Computed values

Crystal & Symmetry & System & Theory & Remark & Result \\
\hline
amorphous In-Ga-Zn oxide (In:Ga:Zn = 1:1:2) & - & O atom (bonded to 1 In, 2 Ga and 1 Zn; to 2 Ga and 1 Zn without the defect; 3.04 Å from the defect) at an O vacancy (charge 0; the missing O was bonded to 2 In and 2 Zn; nearest metals Zn at 1.7 Å, In at 2.2 Å, In at 2.6 Å, Zn at 3.0 Å and Ga at 3.1 Å) & r²SCAN & not checked against measurements; a learned potential made the glass; with the core hole its sign may differ & initial-state contribution to the O 1s binding energy shift from the average over O atoms in the defect-free film 0.28 eV; initial-state O 1s core-level binding energy shift relative to the same atom in the defect-free structure 0.21 eV \\
m-Hf$_{0.5}$Zr$_{0.5}$O$_2$ (110) slab in vacuum (P21/c, 5 cation layers) & - & alternately stacked hafnium and zirconium planes, uncoated & r2SCAN+rVV10 & not checked against measurements & average bond distance in metal layer 1 counting from the face with the higher vacuum energy 2.040 Å; average bond distance in metal layer 2 counting from the face with the higher vacuum energy 2.146 Å; average bond distance in metal layer 3 counting from the face with the higher vacuum energy 2.127 Å; average bond distance in metal layer 4 counting from the face with the higher vacuum energy 2.131 Å; average bond distance in metal layer 5 counting from the face with the higher vacuum energy 2.072 Å \\
Ta4N5 & I4/m & r2SCAN structure & LAK & - & ρ₀λ product along a (constant mean free path approximation) 39.4 ×10⁻¹⁶ Ω m²; ρ₀λ product along c (constant mean free path approximation) 7.20 ×10⁻¹⁶ Ω m²; resistivity scaling figure of merit ρλ (constant-λ approximation, from orientation-averaged σ) 15.8 ×10⁻¹⁶ Ω m² \\
Si–O bond scission in SiF$_3$-OSi(OH)$_2$F, a molecular model of SiO$_2$, via acidic hydrolysis with H$_3$O⁺ in water & - & explicit solvation by 3 further H2O, 1 mol dm⁻³ etchant, by an associative mechanism & ωB97M-V/C-PCM//B3LYP-D4 & this method missed its lab check; probably too high, as the hydronium must stay beside the bond & fourth transition-state free energy with respect to infinitely separated reactants (silicon–oxygen bond cleavage, 25 °C) 73.8 kJ mol⁻¹; ΔG$_{PC}$ relative to isolated reactants (T = 25 °C) 62.8 kJ mol⁻¹ \\
H-terminated Ge(111) (one H per surface Ge atom) & - & etch step (*Ge)3GeH + H2O(g) + NH3(g) → (*Ge)3Ge(OH) + H2(g) + NH3(g) (H2O replacing H, with NH3 as the proton's relay), 1.25 nm² surface cell & RPBE//r2SCAN+rVV10 & not checked against measurements & pre-reaction coadsorption energy of the two molecules (negative values indicate binding) 0.00 eV; reaction energy from separated reactants to separated products 0.12 eV; reaction energy before product desorption (relative to isolated reactants) 0.10 eV; total desorption energy of the two gaseous products 0.02 eV \\
antipolar Pbca polymorph of HfO$_2$ co-substituted with gadolinium (12.5% of metal sites) and cerium (6.25% of metal sites) and compensated by oxygen vacancies (3.12% of oxygen sites) & - & stress-free, Hf$_{26}$Gd$_4$Ce$_2$O$_{62}$ SQS supercell, one configuration & HSE06 on r2SCAN+rVV10 geometries & not checked against measurements; 4f levels left out & calculated VBM–CBM gap (counting any defect levels) 3.57 eV \\
amorphous InGaZnO$_4$ cooled from the melt at 270 K/ps & - & O atom (bonded to 3 In at 2.00 to 2.10 Å), quenched, defect-free, sample ID 3 & LAK on r2SCAN geometries & such values missed their lab check; a learned potential made the glass & nuclear quadrupole coupling constant C_Q of ¹⁷O 5.69 MHz \\
amorphous phase of In-Ga-Zn-O with 1:3:6 cation stoichiometry & - & Ga atom (bonded to 4 O; 3.97 Å from the defect) at an O vacancy holding one H (charge -1; as H on metal; the missing O was bonded to 1 Ga and 2 Zn; nearest metals Ga at 1.5 Å, Zn at 1.7 Å, Zn at 1.8 Å, Zn at 2.7 Å and Ga at 3.3 Å) & r²SCAN & not checked against measurements; a learned potential made the glass; metals trap two of the electrons, and in HSE06 such forms are almost never as stable as charge +1; without the cell's charged background, about 0.2 eV higher per unit of positive charge; with the core hole its sign may differ & initial-state contribution to the Ga 1s binding energy shift from the average over Ga atoms in the defect-free film 0.24 eV; initial-state Ga 1s core-level binding energy shift relative to the same atom in the defect-free structure -0.13 eV \\
AlN(0001), with NH2 on three in four of the top Al atoms and NH3 on the rest & - & bis(2,4-dimethylpentadienyl)ruthenium adsorbed, 1.00 nm² cell & r2SCAN+rVV10 & the polar slab has an unscreened field & closest H···H contact between the adsorbed molecule and the surface 2.24 Å; Bader net charge of the adsorbate 0.00 e \\
B solute at the CSL-matched Cu(111)‖Ru(0001) interface & - & most stable site, solute coverage 1 per 0.72 nm², surface-cell ratio 13:12, rotation angle 16.1°, Ru strain -2.7% and -2.7% & r²SCAN & an idealized interface, with no sites tried inside the Ru & solute-to-nearest-Cu distance for the B solute 1.97 Å; solute-to-nearest-Ru distance for the B solute 2.02 Å; Bader charge on the B solute atom -0.11 e; site volume of the B solute from Voronoi tessellation 8.6 Å^3 \\
gaseous [Sr(NMe2)2]2 & - & - & PBE0-D3(BJ) & - & shortest center-to-ligand Sr-N distance 2.324 Å; d$_{max}$(Sr-N), center to ligand 2.667 Å; IAO charge on the central Sr 1.84 e; net atomic charge of the central strontium atom by Bader partitioning 1.58 e; separation of the two central atoms 3.275 Å \\
H-covered diamond(111) & - & reaction H* → H(g) (desorption of a radical) at a surface C atom, 0.88 nm² surface cell & rev-vdW-DF2//r2SCAN+rVV10 & not checked against measurements & desorption energy 4.55 eV \\